{"formula": "TiO2:Al (rutile, 2 Al_Ti + 1 V_O in 16 f.u.)", "case": "lowest arrangement found, (001) film at -1% biaxial strain, space group Fmm2, the ideal rutile cell's axes a ≤ b", "xc": "DFT-LDA", "remark": "not checked against measurements; the rutile cell can't hold a distortion that may lower it; functionals disagree on whether it's polar; undoped rutile TiO2 comes out much too soft; includes local shifts around the defects", "mean polar displacement of Ti along a [Å]": 0.033, "mean polar displacement of Ti along b [Å]": 0.033, "mean polar displacement of Ti along c [Å]": 0.000}
{"formula": "anatase TiO2 co-doped with 2 In on Ti and 2 Cl on O sites per 8 formula units", "case": "most stable of the configurations considered, cell and ions relaxed without stress, Cm (No. 8), a ≤ b along the ideal anatase axes", "xc": "r²SCAN+rVV10", "remark": "not checked against measurements; the anatase cell is probably only metastable; includes local shifts around the defects", "mean polar displacement of Ti along a [Å]": 0.000, "mean polar displacement of Ti along b [Å]": 0.260, "mean polar displacement of Ti along c [Å]": 0.022, "ionic polarization from formal charges [μC/cm²]": 27.6}
{"formula": "TiO2:Al (rutile, 2 Al_Ti + 1 V_O in 8 f.u.)", "case": "most stable configuration found, (001)-oriented film, 0% in-plane biaxial strain, Cm symmetry, axes of the ideal rutile cell, a ≤ b", "xc": "DFT-LDA", "remark": "not checked against measurements; undoped rutile TiO2 comes out much too soft; includes local shifts around the defects", "mean polar displacement of Ti along a [Å]": 0.033, "mean polar displacement of Ti along b [Å]": 0.033, "mean polar displacement of Ti along c [Å]": 0.041, "ionic polarization from formal charges [μC/cm²]": 11.5}
{"formula": "layered Ruddlesden-Popper perovskite Sr5Ti4O13", "case": "(001) film at +1% biaxial strain, space group Cmc21, the ideal Ruddlesden-Popper cell's axes a ≤ b", "xc": "r²SCAN+rVV10", "remark": "not checked against measurements; functionals disagree on how polar it is; its symmetry isn't settled", "mean polar displacement of Ti along a [Å]": 0.050, "mean polar displacement of Ti along b [Å]": 0.050, "mean polar displacement of Ti along c [Å]": 0.000}
{"formula": "anatase TiO2 with 2 B for Ti and 1 O vacancy in 12 formula units", "case": "lowest arrangement found, stress-free, space group P1, the ideal anatase cell's axes a ≤ b", "xc": "DFT-LDA", "remark": "not checked against measurements; an anion lies between two sites, so this means little; includes local shifts around the defects", "mean polar displacement of Ti along a [Å]": 0.006, "mean polar displacement of Ti along b [Å]": 0.011, "mean polar displacement of Ti along c [Å]": 0.045, "ionic polarization from formal charges [μC/cm²]": 27.4}
{"formula": "perovskite-phase SrTiO3 with 1 zinc and 2 niobium co-substituted for titanium in every 4 formula units", "case": "lowest-energy config. found, stress = 0, SG P1, pseudocubic a ≤ b ≤ c", "xc": "DFT (PBEsol)", "remark": "not checked against measurements; omits the quantum motion that keeps real SrTiO3 non-polar; includes local shifts around the defects", "mean polar displacement of Ti along a [Å]": 0.053, "mean polar displacement of Ti along b [Å]": 0.078, "mean polar displacement of Ti along c [Å]": 0.106}
{"formula": "perovskite (SrTiO3)_8 containing 2 Sr-site La and 2 Ti-site Al", "case": "one quasi-random cell, stress-free, space group Amm2, pseudocubic axes a ≤ b ≤ c", "xc": "DFT-LDA", "remark": "not checked against measurements; functionals disagree on whether it's polar; omits the quantum motion that keeps real SrTiO3 non-polar; includes local shifts around the defects", "mean polar displacement of Ti along a [Å]": 0.000, "mean polar displacement of Ti along b [Å]": 0.005, "mean polar displacement of Ti along c [Å]": 0.005, "ionic polarization from formal charges [μC/cm²]": 0.9}
{"formula": "perovskite cell of 8 BaTiO3 units with 5 of its titanium atoms replaced by hafnium", "case": "one quasi-random cell, stress-free, space group Amm2, pseudocubic axes a ≤ b ≤ c", "xc": "DFT (PBEsol)", "remark": "not checked against measurements; its symmetry isn't settled; includes local shifts around the defects", "mean polar displacement of Ti along a [Å]": 0.000, "mean polar displacement of Ti along b [Å]": 0.111, "mean polar displacement of Ti along c [Å]": 0.111}
{"formula": "CaTiO3 with the perovskite structure", "case": "film orientation: (001), biaxial strain: -2%, SG: Pm, axes: pseudocubic, a ≤ b", "xc": "DFT-LDA", "remark": "not checked against measurements", "mean polar displacement of Ti along a [Å]": 0.000, "mean polar displacement of Ti along b [Å]": 0.000, "mean polar displacement of Ti along c [Å]": 0.062}
{"formula": "perovskite SrTiO3 with 1 Zr for Ti in 4 formula units", "case": "stress-free, space group P1, pseudocubic axes a ≤ b ≤ c", "xc": "DFT (PBEsol)", "remark": "not checked against measurements; omits the quantum motion that keeps real SrTiO3 non-polar; includes local shifts around the defects", "mean polar displacement of Ti along a [Å]": 0.048, "mean polar displacement of Ti along b [Å]": 0.049, "mean polar displacement of Ti along c [Å]": 0.095}
{"formula": "rutile TiO2 with 4 Zr for Ti in 8 formula units", "case": "one quasi-random cell, stress-free, space group Cm, the ideal rutile cell's axes a ≤ b", "xc": "r²SCAN+rVV10", "remark": "not checked against measurements; its symmetry isn't settled; undoped rutile TiO2 comes out much too soft; includes local shifts around the defects", "mean polar displacement of Ti along a [Å]": 0.041, "mean polar displacement of Ti along b [Å]": 0.041, "mean polar displacement of Ti along c [Å]": 0.029}
{"formula": "anatase TiO2 with 1 B for Ti and 1 interstitial H in 8 formula units", "case": "lowest arrangement found, stress-free, space group P1, the ideal anatase cell's axes a ≤ b", "xc": "DFT (PBEsol)", "remark": "not checked against measurements; includes local shifts around the defects", "mean polar displacement of Ti along a [Å]": 0.011, "mean polar displacement of Ti along b [Å]": 0.007, "mean polar displacement of Ti along c [Å]": 0.038}